{"formula": "reaction Al(N(CH3)2)(CH3)2* → Al(N(CH3)2)(CH3)* + CH3* on Al-terminated Al3Ta(110)", "xc": "RPBE//rev-vdW-DF2", "remark": "this method puts whole depositions too far uphill", "ΔE_r (each adsorbed species calculated separately) [eV]": -0.06}
{"formula": "zinc oxide", "sg": "#186", "case": "Na_i at the (112̄0) prismatic stacking fault (PSF), with a shift of 1/2[1-101], charge +1", "xc": "HSE06 on r²SCAN geometries", "remark": "not checked against measurements", "E_seg at the most favorable fault site, negative for attraction to the fault [eV]": -1.607}
{"formula": "t-HfO₂:Ca (P42/nmc) with 9.38% Ca on the cation sublattice and 4.69% charge-compensating V_O on the O sublattice", "case": "stress-free, one quasi-random Hf29Ca3O61 cell", "xc": "r²SCAN+rVV10", "remark": "this method missed its lab check; the tetragonal cell is distorted, and is tetragonal only on average; the cell is held, and may deform if free; nearer to cubic than to tetragonal", "mean strain-clamped static permittivity, electronic plus ionic": 23.9, "smallest eigenvalue of the static ε_r tensor at zero strain change": 20.5, "intermediate principal value of the clamped static dielectric tensor": 24.4, "largest eigenvalue of the static dielectric tensor at fixed strain": 26.8}
{"formula": "platinum dialuminide", "sg": "#225", "case": "nitrogen interstitial (Nᵢ), under 1 bar each of NH3 and H2, if no compound forms", "xc": "PBEsol on rescaled r²SCAN geometries", "remark": "not checked against measurements; a lower, broken-up form of the interstitial isn't counted", "log₁₀ solubility of N (N/host atomic ratio) at 100 °C": -25.7, "log₁₀ solubility of N (N/host atomic ratio) at 400 °C": -13.5, "log₁₀ solubility of N (N/host atomic ratio) at 800 °C": -7.6}
{"formula": "adsorbed SiCl₄ on the Si-terminated (011) surface of MnP-type RhSi (axis convention b < a < c)", "xc": "rev-vdW-DF2", "remark": "this method missed its lab check on binding energies", "harmonic Gibbs free energy of adsorption at 10 Pa and 200 °C [eV]": 0.74, "harmonic Gibbs free energy of adsorption at 10 Pa and 300 °C [eV]": 0.97, "harmonic Gibbs free energy of adsorption at 10 Pa and 400 °C [eV]": 1.19}
{"formula": "reaction Ti(CH3CH(CH2)CH3)Br3* + H* → TiBr3* + CH3CH(CH3)CH3* on Al-terminated γ-TiAl(110)", "xc": "harmonic transition-state theory on r²SCAN+rVV10//rev-vdW-DF2", "remark": "the same calculation in rev-vdW-DF2 missed its lab check on barriers; the energy of spin polarization is rev-vdW-DF2's; a much lower path may exist; the slab's lower magnetic state isn't used", "log10 of the reverse rate coefficient in s⁻¹ per surface site at 300 °C, for unit coverages of the reacting species": 0.9}
{"formula": "the reaction CpH* → (Cp)* + H* on Si-terminated ZrSi2(021) (axes c < a < b)", "xc": "harmonic transition-state theory on RPBE//rev-vdW-DF2", "log10(k_1/s⁻¹), forward step, T = 200 °C": 5.6, "log10(k_1/s⁻¹), forward step, T = 300 °C": 7.1, "log10(k_1/s⁻¹), forward step, T = 400 °C": 8.1, "log10 of the reverse rate coefficient in s⁻¹ per surface site at 300 °C, for unit coverages of the reacting species": 4.4, "log10 of the reaction probability per gas-surface collision at 300 °C": -9.1}
{"formula": "dissociation of adsorbed EtCpH into adsorbed EtCp and H on Ru(101̄5)", "case": "EtCpH: 1-ethylcyclopentadiene", "xc": "harmonic transition-state theory on rev-vdW-DF2", "remark": "this method missed its lab check on barriers", "log10(k_1/s⁻¹), forward step, T = 200 °C": 8.8, "log10(k_1/s⁻¹), forward step, T = 300 °C": 9.6, "log10(k_1/s⁻¹), forward step, T = 400 °C": 10.2, "log10 of the reverse rate coefficient in s⁻¹ per surface site at 300 °C, for unit coverages of the reacting species": 4.6, "log10 of the reaction probability per gas-surface collision at 300 °C": 0.0}
{"formula": "Cl-terminated Si(100)-(2×1) (one Cl per dimer atom)", "case": "O atom (in O4Ru; bonded to Ru, and to 2 Si of the surface; O-Ru 2.17 Å, O-surface Si 1.67 to 1.68 Å; one of 2 alike) of reacted RuO4 (split into Ru (on Si) and 4 × O (on Si)), coverage 0.85 per nm²", "xc": "HSE06 ΔSCF on r²SCAN+rVV10 geometries", "remark": "not checked against measurements; other products may be lower", "ΔE_B(O 1s) relative to Ru-bonded O in RuO₄ gas [eV]": -1.60}
{"formula": "zinc-blende SiGe", "sg": "#216", "case": "fluorine–oxygen defect pair (Fᵢ–Oᵢ), an ordered alloy, charge +1, atom: F with 1 Si at 1.67 Å and 1 Ge at 2.11 Å, part of the defect", "xc": "HSE06 ΔSCF on r²SCAN geometries", "remark": "such values missed their lab check, which had only other elements; one k-point can split like atoms by about 0.3 eV", "F 1s XPS chemical shift vs. interstitial F (q = -1) [eV]": 3.27}
{"formula": "monoclinic hafnium oxide", "sg": "#14", "case": "rhodium-on-hafnium substitution (RhHf), net spin 1 μB at charge -2 and 0 μB at charge -3, in a metastable form at charge -3", "xc": "r2SCAN", "remark": "this method missed its lab check", "triple acceptor level (2−/3−) above E_v [eV]": 3.79, "triple acceptor level (2−/3−) below E_c [eV]": 0.79}
{"formula": "an O vacancy in amorphous Ga-Zn oxide (Ga:Zn = 1:2)", "case": "mean over sites", "xc": "DD-PBE0 + transition-state theory with r²SCAN prefactors", "remark": "a learned potential made the glass; not checked against measurements", "lg(k/s⁻¹) of lowest-barrier vacancy hopping at 100 °C in charge state +2": 2.7, "lg(k/s⁻¹) of lowest-barrier vacancy hopping at 250 °C in charge state +2": 5.7, "lg(k/s⁻¹) of lowest-barrier vacancy hopping at 400 °C in charge state +2": 7.4}